hexagonal Ga$_3$AlCo$_6$Sr$_2$ in P$\bar{6}$m2, hexagonal was studied in GGA-PBEsol, where its mean atomic volume equals 15 A^3/atom. monoclinic In$_3$Na$_2$Cl$_5$ in C2/m, monoclinic was studied in r2SCAN+SOC, where its mean atomic volume equals 28 A^3/atom.